crystal, symmetry, system, method, cell spin magnetic moment [μB], highest spin magnetic moment among all atomic sites [μB]
FrLiMgTe2 (francium lithium magnesium telluride), "I-4m2, no. 119", "neutral Mg vacancy (VMg), 25-atom supercell", LDA, 1.916, 0.187